DFT results

r2SCAN meta-GGA gives a (110)-oriented surface of Sc2PtPd (Fm-3m) (13.8 Å thick layer) a work function of 3.62 eV.
HSE12s gives a thin (100)-oriented layer of MnAu3 (roughly 8 Å in thickness, outermost Au sites occupied by Cu) a work function of 3.61 eV.
HSE06 hybrid DFT gives a (001)-oriented surface of Al (P4132) (10.4 Å thick layer) a work function of 4.05 eV. In experiments on Al (fcc, Fm-3m), the work function is 4.41 eV ((001) face).
rMS-RPBEl predicts that a (100)-oriented surface of MgZrAg (P4/nmm) (11.5 Å thick layer) has a work function of 3.30 eV.
GGA-PBEsol gives the (10-10) surface of UAu2 (P6/mmm) (12.4 Å film) (remark: not the ground state) a work function of 4.75 eV.
r2SCAN meta-GGA gives the (010) surface of Zr2Ti3N5 (Immm) (4.4 Å film) a work function of 2.64 eV.
HISS gives a (110)-oriented surface of Hf3Zr2C5 (I4/mmm) (4.6 Å thick layer) a work function of 3.20 eV.
BEEF-vdW gives the (100) surface of LaPtAlSi2 (I4mm) (8.7 Å film) a work function of 4.21 eV.
HSE06 hybrid DFT gives a (100)-oriented surface of La4GaSb (C2/c) (12.3 Å thick layer) a work function of 2.55 eV.
HISS+SOC gives the (100) surface of Nb2Pd (Fmmm) (3.6 Å film) a work function of 3.88 eV.
GGA-PBEsol predicts that a (010)-oriented surface of Fe11Si (Cmmm) (5.9 Å thick layer) has a work function of 5.14 eV.
r2SCAN meta-GGA gives a (100)-oriented surface of TiCoNiZn (I-4m2) (5.8 Å thick layer) a work function of 4.35 eV.
HSE06 hybrid DFT gives the (010) surface of Mo2P3As (Cm) (7.9 Å film) a work function of 4.27 eV.
HSEsol predicts that a (101)-oriented surface of Y5PdIn4 (P4/mmm) (13.8 Å thick layer) has a work function of 3.66 eV.
GGA-PBEsol predicts that the (100) surface of Sc5Sb4Se (Immm) (8.1 Å film) has a work function of 4.01 eV.
GGA-PBEsol gives a (110)-oriented surface of MoPt2 (Immm) (11.3 Å thick layer) a work function of 5.34 eV.
GGA-PBEsol gives a (100)-oriented surface of CoIn5 (I4/mcm) (6.9 Å thick layer) a work function of 4.07 eV.
WC gives a (010)-oriented surface of NbRuP (Pnma) (3.7 Å thick layer) a work function of 4.29 eV.
SG4 gives a (0001)-oriented surface of Sr3IrN3 (P63/m) (7.9 Å thick layer) a work function of 2.72 eV.
HSE06 hybrid DFT gives a (110)-oriented surface of IrGaGe2 (Cmcm) (3.6 Å thick layer) a work function of 4.36 eV.
GGA-PBEsol predicts that a thin (100)-oriented layer of ScAgGa (thickness ≈ 9 Å, indexed as {11-20} in the underlying hexagonal cell) has a work function of 4.38 eV.
r2SCAN meta-GGA gives a thin (10-10)-oriented layer of Mg2Co3Ga (thickness t ≈ 8 Å (ordered-cell indices), Fe substitution at the outermost Co sites) (remark: doubtful) a work function of 3.89 eV.
rVV10 predicts that a 2D form of MnCoSe2 (P-4m2) (layer count 2) (remark: doubtful) has a work function of 4.42 eV.
r²SCAN+rVV10 gives a (110)-oriented surface of NiSn6Bi (C2/m) (3.4 Å thick layer) (remark: doubtful) a work function of 4.57 eV.